{"compound": "ZrSn2GeO8", "space_group": "I-4", "method": "PBE", "reciprocal of the direction-averaged inverse hole effective mass [mₑ]": 3.106}
{"compound": "cadmium magnesium zinc oxide CdMgZn2O4", "space_group": "Amm2", "method": "LDA", "reciprocal of the direction-averaged inverse hole effective mass [mₑ]": 0.533, "highest Γ-point phonon frequency of the simulation cell [1/cm]": 606.8, "energy relative to the composition-weighted average of CdZn3O4 and CdMg3O4 in their Amm2 forms [meV per atom]": -4.984}
{"compound": "magnesium zinc aluminum oxide MgZnAl4O8", "space_group": "F-43m", "method": "PBEsol", "remark": "doubtful", "reciprocal of the direction-averaged inverse hole effective mass [mₑ]": 1.070}
{"compound": "Cu3VSe3S", "space_group": "R3m", "method": "PBE", "reciprocal of the direction-averaged inverse hole effective mass [mₑ]": 0.604, "G_Hill [GPa]": 21.65, "E_VRH [GPa]": 54.24, "highest Γ-point phonon frequency of the simulation cell [1/cm]": 413.6, "energy relative to the composition-weighted average of Cu3VS4 and Cu3VSe4 in their P-43m forms [meV per atom]": -1.656, "Poisson's ratio (Hill)": 0.253}
{"compound": "cesium potassium scandium hydride Cs2KScH6", "space_group": "Fm-3m", "method": "AM05", "reciprocal of the direction-averaged inverse hole effective mass [mₑ]": 1.121}
{"compound": "K2AgBi", "space_group": "Cmcm", "method": "PBEsol", "reciprocal of the direction-averaged inverse hole effective mass [mₑ]": 1.433}
{"compound": "In3Al3Sb2P2As2", "space_group": "Cm", "method": "PBEsol", "reciprocal of the direction-averaged inverse hole effective mass [mₑ]": 0.174, "energy relative to the composition-weighted average of In3Al3P4As2 and In3Al3Sb4As2 in their Cm forms [meV per atom]": 5.042}
{"compound": "tantalum niobium oxide TaNbO5", "space_group": "Pmc21", "method": "PBE", "remark": "doubtful", "reciprocal of the direction-averaged inverse hole effective mass [mₑ]": 5.174}
{"compound": "In4AlGaSe3S3", "space_group": "Cm", "method": "PBE+D3(BJ)", "reciprocal of the direction-averaged inverse hole effective mass [mₑ]": 0.428, "energy relative to the composition-weighted average of In4Ga2Se3S3 and In4Al2Se3S3 in their Cm forms [meV per atom]": -8.649}
{"compound": "In6P5As", "space_group": "Cm", "method": "PBE", "reciprocal of the direction-averaged inverse hole effective mass [mₑ]": 0.102}
{"compound": "Ga2Al2SbAs3", "space_group": "Cm", "method": "PW91", "reciprocal of the direction-averaged inverse hole effective mass [mₑ]": 0.107}
{"compound": "Na4SeS5", "space_group": "Cm", "method": "LDA", "remark": "doubtful", "reciprocal of the direction-averaged inverse hole effective mass [mₑ]": 1.173}